Ti10Nb4Ga in C2/m, monoclinic | DFT (r2SCAN) | states at the Fermi level per eV per atom of its element (Ti 3d): 1.12 | states at the Fermi level per eV per atom of its element (Nb 4d): 0.97 | states at the Fermi level per eV per atom of its element (Ga 4s): 0.039 | states at the Fermi level per eV per atom of its element (Ga 4p): 0.30
DyCoIn5 in P4/mmm, tetragonal | DFT (r2SCAN) | states at the Fermi level per eV per atom of its element (Dy 5d): 0.36 | states at the Fermi level per eV per atom of its element (Co 3d): 0.67 | states at the Fermi level per eV per atom of its element (In 5s): 0.033 | states at the Fermi level per eV per atom of its element (In 5p): 0.18
Mg6AlBi in Amm2, orthorhombic | DFT (r2SCAN) | states at the Fermi level per eV per atom of its element (Al 3p): 0.34 | states at the Fermi level per eV per atom of its element (Bi 6s): 0.033 | states at the Fermi level per eV per atom of its element (Bi 6p): 0.19
RuRh in P-6m2, hexagonal | DFT (r2SCAN) | states at the Fermi level per eV per atom of its element (Ru 4d): 1.05 | states at the Fermi level per eV per atom of its element (Rh 4d): 0.94
Zr3NbAl2 in P-3m1, trigonal | DFT (r2SCAN) | states at the Fermi level per eV per atom of its element (Zr 4d): 0.88 | states at the Fermi level per eV per atom of its element (Nb 4d): 0.86 | states at the Fermi level per eV per atom of its element (Al 3p): 0.20
SrPt3Ge2 in P6/mmm, hexagonal | DFT (r2SCAN) | states at the Fermi level per eV per atom of its element (Sr 4d): 0.46 | states at the Fermi level per eV per atom of its element (Pt 5d): 0.61 | states at the Fermi level per eV per atom of its element (Ge 4s): 0.096 | states at the Fermi level per eV per atom of its element (Ge 4p): 0.49
Sr2InGeSe5 in Cmc21, orthorhombic | r2SCAN+rVV10 | states at the Fermi level per eV per atom of its element (Sr 4d): 0.026 | states at the Fermi level per eV per atom of its element (In 5s): 0.13 | states at the Fermi level per eV per atom of its element (In 5p): 0.016 | states at the Fermi level per eV per atom of its element (Ge 4s): 0.090 | states at the Fermi level per eV per atom of its element (Ge 4p): 0.048 | states at the Fermi level per eV per atom of its element (Se 4p): 0.052
Mg4In2Ga in Immm, orthorhombic | DFT (r2SCAN) | states at the Fermi level per eV per atom of its element (In 5s): 0.10 | states at the Fermi level per eV per atom of its element (In 5p): 0.33 | states at the Fermi level per eV per atom of its element (Ga 4s): 0.052 | states at the Fermi level per eV per atom of its element (Ga 4p): 0.37